When CaSe6Sr [P-4] is calculated with TASK, the hole mass (harmonic mean over directions) is 1.214 m_e.
We ran r²SCAN+D3(BJ) on Ca4SiGeO8 [F222] and found that its hole mass (harmonic mean over directions) is 1.750 m_e.
We ran LMBJ on B2O4SSeY2 [Cm] (remark: doubtful) and found that its hole mass (harmonic mean over directions) is 1.127 m_e.
When MgPb4S5 [Immm] is calculated with DFT (PBEsol), the hole mass (harmonic mean over directions) is 0.279 m_e, the shear modulus (Hill average) is 30.17 GPa, the Young's modulus (Hill average) is 77.71 GPa, the Poisson's ratio (Hill average) is 0.288 and the longitudinal speed of sound in a polycrystal is 3.815 km/s.
When Cu2MgS3SeSi [Cm] is calculated with PBEsol+U (remark: doubtful), the hole mass (harmonic mean over directions) is 0.536 m_e.
We ran r²SCAN+D3(BJ) on CdMg2Se2Te [Cmc21] and found that its hole mass (harmonic mean over directions) is 0.556 m_e.
When O7Sr2Ta2 [C2/m] is calculated with r2SCAN meta-GGA (remark: doubtful), the hole mass (harmonic mean over directions) is 1.753 m_e.
We ran r²SCAN+SOC on Mg2Pb2S3Se [Pmm2] and found that its hole mass (harmonic mean over directions) is 0.538 m_e.
We ran r2SCAN meta-GGA on Sc4S4TeSe [C2/m] (remark: doubtful) and found that its hole mass (harmonic mean over directions) is 0.328 m_e.
We ran r2SCAN meta-GGA on Al2Ga2In3P7 [R3m] and found that its hole mass (harmonic mean over directions) is 0.274 m_e.
When Ba2F2Se [I4/mmm] is calculated with GLLB-SC (remark: doubtful), the hole mass (harmonic mean over directions) is 1.252 m_e.
We ran DFT-LDA on SSe2TeZn4 [P3m1] and found that its hole mass (harmonic mean over directions) is 0.255 m_e.
When YAgS2 [P-421m] is calculated with HSE12s, the hole mass (harmonic mean over directions) is 0.617 m_e, the shear modulus (Hill average) is 33.15 GPa, the Young's modulus (Hill average) is 85.83 GPa, the elastic constant C11 is 111.2 GPa, the elastic constant C12 is 55.12 GPa and the elastic constant C13 is 48.45 GPa.
When KRb3SeTe [R3m] is calculated with r2SCAN meta-GGA (remark: doubtful), the hole mass (harmonic mean over directions) is 2.751 m_e.
We ran mBEEF on AlO2Rb [I-42d] and found that its hole mass (harmonic mean over directions) is 1.933 m_e.
When Mg2CdZn3S6 [P3m1] is calculated with optB86b-vdW, the hole mass (harmonic mean over directions) is 0.633 m_e.